Calculated properties

Al$_{5}$PAs$_{3}$Sb (R3m), (11-20) surface, film thickness 4.0 Å by PBE+D3(BJ) → ionization potential 5.6 eV
CuZnS$_{4}$ (P2$_{1}$/c) by DFT-PBE → volume 17 Å³ per atom